{"formula": "Ga2Te5", "sg": "I4/m", "xc": "r2SCAN+rVV10 shifted to the HSE06 gap", "ordinary refractive index at 589 nm": 5.76, "refractive index along the c axis at 589 nm": 3.77}
{"formula": "MgTeO3·6H2O", "sg": "R3", "xc": "r2SCAN+rVV10 shifted to the HSE06 gap", "ordinary refractive index at 589 nm": 1.65, "refractive index along the c axis at 589 nm": 1.60}
{"formula": "C10H30N4NiO6", "sg": "P-1", "xc": "r2SCAN+rVV10 shifted to the HSE06 gap", "index of refraction at 589 nm along a principal axis tilted 41° from b": 1.54, "refractive index at 589 nm at 26° to the c axis": 1.58, "refractive index n for 589 nm light polarised nearly normal to the b–c plane": 1.62}
{"formula": "TaMnBa4O8", "sg": "Cmmm", "xc": "r2SCAN+U shifted to the HSE06 gap", "na(589 nm)": 2.05, "refractive index along the b axis at 589 nm": 2.12, "refractive index along the c axis at 589 nm": 2.05}
{"formula": "Cs4GeS4", "sg": "P42/nmc", "xc": "r2SCAN+rVV10 shifted to the HSE06 gap", "ordinary refractive index at 589 nm": 1.99, "refractive index along the c axis at 589 nm": 1.98}
{"formula": "Pa2O4Se", "sg": "R-3m", "xc": "r2SCAN shifted to the HSE06 gap", "ordinary refractive index at 589 nm": 3.60, "refractive index along the c axis at 589 nm": 3.76}
{"formula": "ZrBa3S5", "sg": "I4/mcm", "xc": "r2SCAN+rVV10 shifted to the HSE06 gap", "ordinary refractive index at 589 nm": 2.47, "refractive index along the c axis at 589 nm": 2.53}
{"formula": "C5H7N9", "sg": "Pc", "xc": "r2SCAN+rVV10 shifted to the HSE06 gap", "refractive index at 589 nm at 28° to the c axis": 1.47, "refractive index along the b axis at 589 nm": 1.85, "refractive index at 589 nm for light polarized at 42° to a": 1.95}
{"formula": "NbTlF6", "sg": "R-3", "xc": "r2SCAN shifted to the HSE06 gap", "ordinary refractive index at 589 nm": 1.62, "refractive index along the c axis at 589 nm": 1.63}
{"formula": "TiPuCl6", "sg": "C2/m", "xc": "r2SCAN+U+rVV10 shifted to the HSE06 gap", "refractive index along the b axis at 589 nm": 1.84, "refractive index at 589 nm at 30° to the c axis": 1.98, "refractive index at 589 nm for light polarized at 13° to a": 2.02}
{"formula": "ThPbLi2Br8", "sg": "P-1", "xc": "r2SCAN shifted to the HSE06 gap with spin–orbit coupling", "index of refraction at 589 nm along a principal axis tilted 30° from b": 1.92, "refractive index at 589 nm at 31° to the c axis": 2.01, "refractive index at 589 nm for light polarized at 47° to a": 2.03}
{"formula": "PbKSb", "sg": "P6_3mc", "xc": "r2SCAN shifted to the HSE06 gap with spin–orbit coupling", "ordinary refractive index at 589 nm": 4.08, "refractive index along the c axis at 589 nm": 2.92}
{"formula": "CuAgCs2Br4", "sg": "Fddd", "xc": "r2SCAN+rVV10 shifted to the HSE06 gap", "na(589 nm)": 1.84, "refractive index along the b axis at 589 nm": 1.83, "refractive index along the c axis at 589 nm": 1.82}
{"formula": "Be3As2O8", "sg": "C2/c", "xc": "r2SCAN shifted to the HSE06 gap", "refractive index n for 589 nm light polarised nearly normal to the b–c plane": 1.68, "refractive index along the b axis at 589 nm": 1.69, "refractive index at 589 nm at 5° to the c axis": 1.72}
{"formula": "Na2AsBr5", "sg": "C2", "xc": "r2SCAN+rVV10 shifted to the HSE06 gap", "refractive index along the b axis at 589 nm": 2.19, "refractive index at 589 nm for light polarized at 33° to a": 2.23, "refractive index at 589 nm at 10° to the c axis": 2.29}
{"formula": "C16H12N2", "sg": "P2_1/c", "xc": "r2SCAN+rVV10 shifted to the HSE06 gap", "refractive index at 589 nm at 15° to the c axis": 1.59, "refractive index along the b axis at 589 nm": 1.81, "refractive index at 589 nm for light polarized at 43° to a": 2.21}
{"formula": "Ba6N3H2I", "sg": "P-3m1", "xc": "r2SCAN+rVV10 shifted to the HSE06 gap", "ordinary refractive index at 589 nm": 2.65, "refractive index along the c axis at 589 nm": 2.68}
{"formula": "Pd2RbSe3", "sg": "P-3m1", "xc": "r2SCAN+rVV10 shifted to the HSE06 gap", "ordinary refractive index at 589 nm": 3.56, "refractive index along the c axis at 589 nm": 3.26}
{"formula": "Fe2I5Br", "sg": "P1", "xc": "r2SCAN+U+rVV10 shifted to the HSE06 gap", "refractive index at 589 nm at 51° to the c axis": 2.63, "refractive index at 589 nm for light polarized at 38° to a": 2.74, "index of refraction at 589 nm along a principal axis tilted 16° from b": 3.26}
{"formula": "RbAcSiS4", "sg": "P21/m", "xc": "r2SCAN+rVV10 shifted to the HSE06 gap", "refractive index at 589 nm at 32° to the c axis": 2.14, "refractive index along the b axis at 589 nm": 2.17, "refractive index at 589 nm for light polarized at 14° to a": 2.21}
{"formula": "Li2Pd3O4", "sg": "Immm", "xc": "r2SCAN shifted to the HSE06 gap", "na(589 nm)": 2.86, "refractive index along the b axis at 589 nm": 3.22, "refractive index along the c axis at 589 nm": 2.53}